DFT results

HSE06 (partly with r2SCAN force constants) + T-matrix and Boltzmann transport run on alpha-Al2O3 (R-3c), interstitial manganese, charge state +3, 2 unpaired electrons, free-carrier scattering neglected, defect concentration 1 × 10²⁰ cm⁻³ (remark: the same calculation in r2SCAN missed its lab check on dopants that give free carriers; the defect's scattering is probably a little low; leaves out scattering by the defect's spin or reorientation) finished: lattice thermal conductivity at 300 K (perpendicular to c) = 26.8 W/(m K), lattice thermal conductivity at 300 K (along c) = 28.0 W/(m K)
HSE06 run on hafnium on the nitrogen site in freestanding monolayer h-BN (remark: the same atoms are lower as another defect; such sites, shapes and spins missed their lab check) finished: net spin moment (charge 0) = 1 μB, distance from the Hf atom to its nearest neighbour, B (charge 0) = 2.27 Å, Bader charge of the Hf atom (charge 0) = 0.98 e, net spin moment (charge -1) = 0.0 μB, distance from the Hf atom to its nearest neighbour, B (charge -1) = 2.27 Å, Bader charge of the Hf atom (charge -1) = 0.74 e
ωB97M-V//ωB97X-D3(BJ) run on dipolar dissociation (DD) channel e⁻ + Sb(NCO)3 → [NCO]⁻ + [Sb(NCO)2]⁺ + e⁻ (gas phase) (remark: not checked against measurements) finished: thermochemical threshold energy at 0 K = 7.87 eV
r²SCAN run on amorphous oxide of Ga and Zn in the atomic ratio 5:1, O atom (bonded to 2 Ga and 1 Zn; 2.56 Å from the defect) at an O vacancy with one H 2.2 Å away (charge -1; as H on metal; the missing O was bonded to 2 Ga and 1 Zn; the metals nearest to the vacant site are Ga at 1.6 Å, Ga at 1.7 Å, Zn at 2.4 Å, Ga at 3.0 Å and Ga at 3.1 Å) (remark: such values missed their lab check; a learned potential made the glass; metals trap two of the electrons; the sign means little, as η is near 1) finished: quadrupole coupling C_Q of ¹⁷O = 4.03 MHz, field-gradient asymmetry η = 0.99